Calculated properties

HSE06 hybrid DFT predicts that orthorhombic Al2Ti (Cmmm) (a < b setting) (remark: not checked against measurements) has an areal ballistic conductance for transport normal to the (111) plane of 0.414 ×10¹⁵ S/m² and an orientation-averaged ballistic conductance per unit area of 0.401 ×10¹⁵ S/m².